We ran DFT (LDA) on zinc-blende CdTe (F-43m) and found that its birefringence (extraordinary less ordinary index) is 0.000.

When cubic LiCaH₃ (Pm3̄m, #221) is calculated with DFT (LDA), the birefringence (extraordinary less ordinary index) is 0.000.

When spinel MgRh₂O₄ is calculated with DFT-PBE, the birefringence (extraordinary less ordinary index) is 0.000.

We ran DFT-PBEsol on cubic CsRbPdCl₆ (F4̄3m, #216) and found that its birefringence (extraordinary less ordinary index) is 0.000.

When Cu4IBr3 (P-43m) is calculated with DFT-PBEsol, the birefringence (extraordinary less ordinary index) is 0.000.